AlO3Sc perovskite (100), slab thickness = 5.2 Å by GGA-PBEsol → ionization potential 5.93 eV
VW2GeSi5 [Fmm2] by GGA-PBEsol → density of states within about 0.2 eV of the Fermi level 0.324 states/eV per atom, shear modulus (Hill average) 168.1 GPa, Young's modulus (Hill average) 397.8 GPa, Poisson's ratio (Hill average) 0.183, longitudinal speed of sound in a polycrystal 7.051 km/s, transverse speed of sound in a polycrystal 4.391 km/s
NiAsS [Pca21], (010) surface, 5.6 Å film by BEEF-vdW (remark: doubtful: it includes the strain energy of another functional's geometry) → surface energy 0.70 J/m2
In6PSb5 [C2] by HSE (remark: doubtful: it includes the strain energy of another functional's geometry) → formation energy -0.23 eV/atom
CuNi2Ti (001) [Pmmn], slab thickness = 4.4 Å by HSE → work function 4.19 eV
Cu2GeTe4Zn [I-4], Ti at the Cu position (site 2 of 2), 1 in every 8 substituted by r2SCAN+rVV10 (remark: doubtful: it includes the strain energy of another functional's geometry) → substitution energy 0.11 eV
W2Mo5CrN8 [P3m1] by rMS-RPBEl → density of states within about 0.4 eV of the Fermi level 0.464 states/eV per atom
Ba5InPt2 [Fmmm], Ge at the In position, 1 in every 4 substituted by r²SCAN → lattice constant a 12.12 Å, lattice constant b 12.14 Å, lattice constant c 16.09 Å, mean distance from the doped site to its 10 nearest neighbours 3.695 Å, change in volume per atom -1.570 %
Bi2ClInSe4 [C2/m], neutral Bi vacancy, periodic cell with 24 atoms by HSE → calculated gap between filled and empty levels 0.000 eV
Ca2In2S5 [P-3m1], isolated sheet, 2 ML by r2SCAN+D3(BJ) → electron effective mass 0.21 m_e
Br4Cl2IrK2 (110) [C2/m], slab thickness = 11.5 Å by r²SCAN → spin polarisation near the Fermi level -91.57 %, largest spin moment on one atom 0.592 μB
BaAg2InSe4 [I-42m], neutral Ba vacancy, 32-atom cell by GGA-PBEsol (remark: doubtful: the average over energy may be far from the value at the Fermi level itself, and can even change the other way) → density of states within about 0.4 eV of the Fermi level 0.360 states/eV per atom
Fe4Hf5Pd (110) [P4/mmm], slab thickness = 8.7 Å by HSE (remark: doubtful: it includes the strain energy of another functional's geometry) → surface energy 2.47 J/m2
CaGa2Pt2 (100) [I4/mmm], slab thickness = 8.2 Å by PET-OMat-S (machine-learned potential) → surface energy 0.90 J/m2
Pd2Si (311) [Fm-3m], slab thickness = 11.9 Å by LDA → density of states within about 0.2 eV of the Fermi level 0.404 states/eV per atom
Ca2O8Ru3 [P1], Sb at the Ru position (site 2 of 3), 1 in every 6 substituted by r2SCANh → calculated widest gap near the Fermi level 0.809 eV, calculated gap between filled and empty levels 0.809 eV, net spin moment of the cell 5 μB, largest spin moment on one atom 1.261 μB
Br2Sc2Si [C2/m] by r2SCAN+D3(BJ) → volume 24.3 Å³/atom
Ge3N8Si3 [R3], Bi at the Ge position, 1 in every 6 substituted by GW (G₀W₀@r2SCAN) → calculated widest gap near the Fermi level 1.177 eV, calculated gap between filled and empty levels 1.155 eV
wadsleyite (Mg2O4Si), As at the Si position, 1 in every 4 substituted by rSCAN → net spin moment of the cell 1 μB, largest spin moment on one atom 0.247 μB
TiV5 (110) [C2/m], slab thickness = 3.6 Å by r2SCAN+rVV10 → density of states within about 0.2 eV of the Fermi level 1.744 states/eV per atom
GaIn8Mg6 [R-3] by LDA → calculated band gap 0.00 eV
Al4Ir2NiRu (110) [P4mm], slab thickness = 10.5 Å by HSE (remark: doubtful: it includes the strain energy of another functional's geometry) → surface energy 2.30 J/m2
As5BGa2In2 (100) [I-4m2], slab thickness = 7.9 Å by TASK → ionization potential 4.66 eV
BiSc5Te4 [Immm], neutral Sc vacancy (site 3 of 3), 30-atom cell, chemical potentials of the pure elements by r2SCAN+SOC (remark: doubtful: it includes the strain energy of another functional's geometry) → formation energy -0.18 eV